- Zr2FeNi3 in R-3m: EAM (force field) volume 13.5 Å³/atom
- Sb2B3N5 in R3m: LAK density of states within about 0.2 eV of the Fermi level 0.262 states/eV per atom
- AuCuO4 in Amm2, at 2 GPa: PBE+D3(BJ) lattice constant a 4.447 Å, lattice constant c 9.869 Å, density 8.206 g/cm³, change in volume -2.983 %
- GaB2As3 in P3m1, on the lattice of AlB2As3: SevenNet-l3i5 (machine-learned potential) shear modulus (Hill average) 40.72 GPa, Young's modulus (Hill average) 103.6 GPa, elastic constant C11 120.1 GPa, elastic constant C12 32.90 GPa, elastic constant C13 53.45 GPa, elastic constant C33 183.4 GPa